Calculated properties

Within transition-state theory on rev-vdW-DF2//r²SCAN+rVV10 (no better than guessing on published processes), the initial uptake of HfCl4 after the inhibitor trimethoxy(phenyl)silane (100 Pa; a layer with a one-molecule gap in each cell wherever it stays) on bare Cu(111) versus amorphous SiO2 with 4.1 OH per nm² (precursor at 10 Pa) (remark: this method missed its lab check on sticking probabilities; first steps on ideal surfaces, not a film's selectivity; one patch of a glass that a learned potential made; the limits are for a further step that takes 1 s or no time; the slab has a lower form; this approach missed its lab check on selectivity) is found to have a lower bound on log10(r_uptake on Cu(111) / r_uptake on SiO2) at 150 °C of -8.7, a lower bound on log10(r_uptake on Cu(111) / r_uptake on SiO2) at 250 °C of -9.8, a lower bound on log10(r_uptake on Cu(111) / r_uptake on SiO2) at 350 °C of -10.1, an upper bound of log_10(r_Cu(111)/r_SiO2), r = uptake rate, at 150 °C of 0.1, an upper bound of log_10(r_Cu(111)/r_SiO2), r = uptake rate, at 250 °C of 0.4 and an upper bound of log_10(r_Cu(111)/r_SiO2), r = uptake rate, at 350 °C of 0.9.